Simulation summary

When Li2O (210) in P4_2/mnm is calculated with r²SCAN, the surface energy γ is 0.89 J m-2.
We ran r²SCAN on the (001) surface of HgGe5Si2As2 in I-4m2 and found that its surface energy γ is 0.26 J m-2.